DFT results

crystal, system, method, remark, result
amorphous Al2O3 on amorphous InGaZnO4, In atom (bonded to 5 O at 2.04 to 2.43 Å; 3.5 Å from the defect's centre; 0.5 Å into the amorphous InGaZnO4 from the interface) at an O vacancy with added S (charge +6; 0.9 Å into the amorphous InGaZnO4 from the interface) in a stack, HSE06 ΔSCF, atoms' shifts narrowly missed their lab check; one small model of the interface; includes a wider rearrangement of the stack; an unsure alignment; atoms move off their sites, In 3d binding energy shift relative to the average inside the defect-free amorphous InGaZnO4 1.36 eV
amorphous In-Ga-Zn-O (In:Ga:Zn = 2:3:1), "In atom (with a share of the trapped electrons; neighbours O at 2.10, 2.10 and 2.10 Å; nearest metal In at 2.83 Å; 2.84 Å from the defect) at interstitial H (charge -1; as a hydroxyl; nearest metals In at 2.6 Å, Ga at 2.6 Å, In at 2.7 Å, Ga at 2.8 Å and In at 2.8 Å)", LAK ΔSCF on r²SCAN geometries, "not checked against measurements; a learned potential made the glass; metals trap two of the electrons, and in HSE06 such forms are almost never as stable as charge +1; includes a lasting rearrangement of the glass; without the cell's charged background, about 0.2 eV higher per unit of positive charge", In 3d BE shift vs. mean In BE of the defect-free film -0.46 eV
amorphous In-Ga-O with In:Ga = 1:1, "In atom (neighbours O at 2.12, 2.15, 2.20 and 2.23 Å; H at 1.85 Å; nearest metal In at 3.30 Å; 1.85 Å from the defect) at an O vacancy holding one H (charge +1; as H on metal; the missing O was bonded to 2 In and 2 Ga; nearest metals Ga at 2.1 Å, In at 2.2 Å, Ga at 2.4 Å, In at 2.9 Å and In at 3.4 Å)", r²SCAN ΔSCF, "not checked against measurements; a learned potential made the glass; the structure isn't a minimum in HSE06; without the cell's charged background, about 0.2 eV higher per unit of positive charge", In 3d BE shift vs. mean In BE of the defect-free film 0.52 eV
a-HfO2 on a-InGa3Zn2O8, In atom (bonded to 6 O at 2.04 to 2.38 Å; 1.5 Å from the defect's centre; 2.3 Å into the amorphous InGa3Zn2O8 from the interface) at a Ga vacancy with added 2 H (charge +2; spin moment 1 μB; 2.3 Å into the amorphous InGa3Zn2O8 from the interface) in a stack, HSE06 ΔSCF, atoms' shifts narrowly missed their lab check; one small model of the interface; the mean of any spin-split line; includes a wider rearrangement of the stack; an unsure alignment; atoms move off their sites; the passivant doesn't stay bonded at the defect, In 3d binding energy shift relative to the average inside the defect-free amorphous InGa3Zn2O8 0.24 eV